First-principles data

r²SCAN gives a neutral chlorine vacancy defect (v_{Cl}) in Al₂Te₂ClBr (Cm) (36-site supercell) a total spin magnetic moment of the cell of 1 Bohr magnetons and a maximum local spin moment of 0.197 Bohr magnetons. r2SCAN+rVV10 gives TiSc₄As₅ (I4/m) a DOS near EF (about ±0.4 eV) of 0.334 states/eV per atom. SOGGA gives a two-dimensional crystal of Ta₂MnS₆ (C2/m) (thickness 1 layer) a net magnetization of 0.1 μB per atom. PBE0@PBE gives ZnHf2O5 (Cmcm) a calculated bandgap of 6.6 eV. MVS gives the (11-20) surface of La2CoSi (R3m) (4.0 Å film) a DOS near EF (about ±0.2 eV) of 0.868 states/eV per atom. r²SCAN predicts that the (001) surface of Sn2HgBi2 (P-1) (17.2 Å film) has a surface energy γ of 0.4 J m⁻². MACE-MPA-0 (machine-learned potential) predicts that BiYO3 (Pna21) has a bulk elastic modulus of 83 GPa. HSE06 predicts that ruthenium at the gallium position (Ru_{Ga}) (site 1 of 2) in GaInP₂ (P1) (on 1 of 8 sublattice sites) (remark: doubtful: a hybrid seldom loses a moment, so this one has probably kept a false state from its start) has a calculated max. energy gap near EF of 0.708 eV, a calculated gap between the highest occupied and lowest unoccupied levels of 0.000 eV, a total spin magnetic moment of the cell of 0.000 Bohr magnetons and a maximum local spin moment of 0.000 Bohr magnetons. Experiment gives undoped Ga0.5In0.5P (alloy, F-43m) a band gap of 1.9 eV (298 K, direct, random alloy (disordered Ga/In)). PET-OMAD-S (machine-learned potential) predicts that Ag₃Li₂Lu (P-3m1) has a bulk elastic modulus of 53 GPa. HSE06 gives SnGe₂Si₅ (I-42m) a lattice constant a of 7.965 Å, a unit-cell edge length b of 7.965 Å, a lattice parameter c of 11.23 Å, a theoretical density of 3.771 g/cm^3, a mean nearest-neighbor separation of 2.395 Å and a mean Sn–neighbor distance (4 nearest neighbors) of 2.563 Å. PBEsol gives an Al₅Pd₄Co(101) slab (P4/mmm) (slab thickness = 8.7 Å) a surface energy γ of 2.1 J m⁻². SevenNet-0 (machine-learned potential) predicts that a Nb₂TiN₃(11-20) slab (P-6m2) (slab thickness = 8.7 Å) has a surface energy γ of 2.2 J m⁻². LDA gives GaAlTe3 (Cc) (remark: doubtful: it includes the strain energy of another functional's geometry) a formation energy from the elements of -0.3 eV per atom. r2SCAN+D3(BJ) predicts that V₃TaTe₈ (R-3m) has a DOS near EF (about ±0.4 eV) of 0.571 states/eV per atom, a spin polarisation of the electronic states near the Fermi level of 58.25 % and a maximum local spin moment of 1.716 Bohr magnetons. BLYP gives the (100) surface of Sr2Au2Sb (Immm) (11.4 Å film) a surface energy γ of 0.6 J m⁻². PET-OMAD-S+D3(BJ) (machine-learned potential) gives lead at the magnesium position (Pb_{Mg}) in wolframite-type magnesium molybdate (on 1 of 4 sublattice sites) a ΔE_sub of 4.4 eV.